Simulation summary

Q: What does GFN1-xTB (tight binding) give for NbW6 [Fmmm, #69] (uniaxially strained by +0.5% along [001])?
A: The strain-induced change in total energy is 0.529 meV atom⁻¹ and the uniaxial stress σ (positive in tension) is 1.817 GPa.

Task: estimate the MACE-MPA-0 (machine-learned potential) result for a 2D form of Bi2Se3 (bismuth selenide) (under an in-plane biaxial strain of +0.8%).
Answer: strain-induced change in total energy 0.562 meV atom⁻¹ and average in-plane stress (tensile positive) 0.257 N/m

Q: What does PBE give for Ba3HfO9Ti2 [Cmmm, #65] (uniaxially strained by +1% along [100])?
A: The strain-induced change in total energy is 1.017 meV atom⁻¹ and the uniaxial stress σ (positive in tension) is 2.558 GPa.

Task: estimate the PET-OMat-S (machine-learned potential) result for Ni4Pt [R-3m, #166] ((0001)-plane biaxial strain: +1%).
Answer: strain-induced change in total energy 3.133 meV atom⁻¹ and mean in-plane stress (negative in compression) 4.089 GPa

Q: What does PET-OMat-S+D3(BJ) (machine-learned potential) give for Cd2HgS3 [I-4m2, #119] ((001)-plane biaxial strain: -2%)?
A: The strain-induced change in total energy is 2.825 meV atom⁻¹ and the mean in-plane stress (negative in compression) is -0.885 GPa.

Q: What does PBE give for Hg4SeTe3 [P-43m] (-2.4% uniaxial strain along [111])?
A: The strain-induced change in total energy is 2.794 meV atom⁻¹ and the uniaxial stress σ (positive in tension) is -1.074 GPa.

Task: estimate the PBE result for alpha-quartz SiO2 [P3121] (+2% biaxial strain in the (0001) plane).
Answer: strain-induced change in total energy 2.020 meV atom⁻¹ and mean in-plane stress (negative in compression) 1.523 GPa

Task: estimate the rev-vdW-DF2 result for a 2D form of GeS2Sn (+0.75% in-plane uniaxial strain perpendicular to the shortest lattice vector).
Answer: strain-induced change in total energy 0.038 meV atom⁻¹ and uniaxial stress (tension positive) 0.147 N/m

Q: What does EAM (force field) give for Fe2Ni5 [R-3m, #166] ((11-20)-plane biaxial strain: -0.75%)?
A: The strain-induced change in total energy is 1.504 meV atom⁻¹ and the mean in-plane stress (negative in compression) is -2.985 GPa.

Task: estimate the GFN1-xTB (tight binding) result for AsGa8P7 [R3, #146] ((0001)-plane biaxial strain: -1%).
Answer: strain-induced change in total energy 1.667 meV atom⁻¹ and mean in-plane stress (negative in compression) -1.273 GPa

Task: estimate the PBEsol+D3(BJ) result for InAl3O6 [R3] (-2% biaxial strain in the (0001) plane).
Answer: strain-induced change in total energy 12.16 meV atom⁻¹ and mean in-plane stress (negative in compression) -10.66 GPa

Task: estimate the PET-OMat-S (machine-learned potential) result for Cr2P4TaW [Amm2, #38] (under +2.25% shear between [100] and [010]).
Answer: strain-induced change in total energy 3.771 meV atom⁻¹ and τ 3.822 GPa

Task: estimate the PBE+D3 result for Ca3Cl3P [Pm-3m, #221] (under +1.2% shear between [110] and [001]).
Answer: strain-induced change in total energy 0.240 meV atom⁻¹ and τ 0.248 GPa

Task: estimate the rev-vdW-DF2 result for Ge2SbAsTe5 [P3m1] (+1.5% biaxial strain in the (0001) plane, other dimensions held).
Answer: strain-induced change in total energy 4.201 meV atom⁻¹ and mean in-plane stress (negative in compression) 1.529 GPa

Q: What does PBE give for a sheet of TiSnSe4 (+0.75% biaxial strain in its plane)?
A: The strain-induced change in total energy is 0.929 meV atom⁻¹ and the average in-plane stress (tensile positive) is 0.526 N/m.

Task: estimate the r2SCAN result for CdPbSeTe [R3m, #160] (uniaxially strained by +1.5% along [11-20]).
Answer: strain-induced change in total energy 0.938 meV atom⁻¹ and uniaxial stress σ (positive in tension) 0.751 GPa